Computed values

At the PBEsol level, wurtzite-derived Mg2N3Sb (under uniaxial strain of -2.4% in the [001] direction) shows a lowest zone-center optical phonon frequency (negative if imaginary) of 137.0 1/cm, a mean phonon thermal conductivity κph at a temperature of 300 K of 35.29 W m⁻¹ K⁻¹ and a lattice thermal conductivity (κxx + κyy + κzz)/3 at 300 K with one isotope per element of 36.49 W m⁻¹ K⁻¹.

According to PBEsol, MgO6SrTi2 (Fm-3m) (remark: doubtful) has a reciprocal of the direction-averaged inverse hole effective mass of 1.246 m_0.

According to PBEsol, AsGa4In2N3Sb2 (P1) (remark: doubtful: it relaxed to a cell whose proportions differ from the given one's by over 8%) has a formation energy of -0.03 eV/atom.

At the PBEsol level, LiIrS2 (P-3m1) shows a volume per atom of 15.6 Å³/atom.

At the HSE06 level, F6NaRb2Zn (Fm-3m) shows a volume per atom of 15.5 Å³/atom.

At the HSE06 level, MgHg2Zn2Te5 (Imm2) shows a formation energy of -0.56 eV/atom.

According to PBEsol+SOC, γ-AlTi has a density of states within about 0.2 eV of the Fermi energy of 0.936 states/eV per atom and an avg. Fermi velocity vF of 3.584 10⁵ m/s.

According to HSE06, InGa5As5Sb (P3m1) has a theoretical bandgap energy of 0.25 eV.